DFT results

At the GGA-PBEsol level, manganese substituting for zinc (MnZn) in stannite-type ZnCu2GeSe4 (1 in 4) (remark: doubtful: the moment doesn't fit the electron count, so bands are partly filled on this k-mesh) shows a computed E_LUMO − E_HOMO of 0.000 eV.
At the LC-ωPBE level, tetragonal MoCs2Cl4I2 (space group I4/mmm, tetragonal) shows a computed E_LUMO − E_HOMO of 6.777 eV and a max. atomic spin moment m_s of 1.586 μB.
At the vdW-DF3-opt1 level, Cd3O2S (space group Cc) shows a computed E_LUMO − E_HOMO of 0.065 eV.
At the r²SCAN level, hafnium substituting for copper (HfCu) in cubic Cu3N (space group Pm-3m, cubic) (1 in 24) shows a computed E_LUMO − E_HOMO of 0.000 eV.
According to HSE, a neutral calcium vacancy defect (VCa) in double perovskite InOsCa2O6 (40-atom cell) (remark: not the ground state) has a computed E_LUMO − E_HOMO of 0.223 eV, a total magnetic moment per cell of 10 μB and a max. atomic spin moment m_s of 1.584 μB.
According to rVV10, a neutral S-on-Se antisite (site 5 of 7) in In8Se7S (space group P3m1) (48-atom cell) has a computed E_LUMO − E_HOMO of 0.018 eV.
According to HSE, antimony substituting for zinc (SbZn) in monoclinic WZnCd2O6 (space group P21/c, monoclinic) (1 in 4) has a computed E_LUMO − E_HOMO of 0.000 eV.
At the GGA-PBEsol level, orthorhombic Ge2Si7C (space group Imm2, orthorhombic) shows a computed E_LUMO − E_HOMO of 0.000 eV.
According to HSE12, niobium substituting for platinum (NbPt) in monoclinic PtCuSr3O6 (space group C2/c, monoclinic) (1 in 4) (remark: not the ground state) has a computed E_LUMO − E_HOMO of 0.166 eV, a total magnetic moment per cell of 3 μB and a max. atomic spin moment m_s of 0.747 μB.
At the r²SCAN level, InGa3Sb4 (space group R3m) shows a computed E_LUMO − E_HOMO of 0.000 eV.
At the GGA-PBEsol level, a neutral phosphorus vacancy defect (VP) (site 1 of 7) in rhombohedral Al2Ga4InP7 (space group R3m, rhombohedral) (42-atom cell) (remark: doubtful: it relaxed to a cell whose proportions differ from the given one's by over 8%) shows a computed E_LUMO − E_HOMO of 0.000 eV.
According to DD-RSH-CAM, a neutral sulfur antisite on the platinum site (SPt) in trigonal PtTiHfS6 (space group P3m1, trigonal) (36-atom cell) has a computed E_LUMO − E_HOMO of 0.570 eV.
At the optB88-vdW level, Sb substituting for Sn (site 1 of 2) in CsRbMgSn (space group Amm2) (1 in 8) shows a computed E_LUMO − E_HOMO of 0.000 eV.
According to optB88-vdW, Ga8P2As3Sb3 (space group Pm) has a computed E_LUMO − E_HOMO of 0.000 eV.
At the SOGGA11-X level, potassium substituting for niobium (KNb) in ferroelectric NbLiO3 (space group R3c, rhombohedral) (12.5% K) shows a computed E_LUMO − E_HOMO of 0.000 eV, a total magnetic moment per cell of 4 μB and a max. atomic spin moment m_s of 0.782 μB.
According to GGA-PBEsol, a neutral antimony vacancy defect (VSb) (site 2 of 3) in triclinic ordered GaP0.5Sb0.5 (space group P1, triclinic) (24-atom cell) has a computed E_LUMO − E_HOMO of 0.000 eV.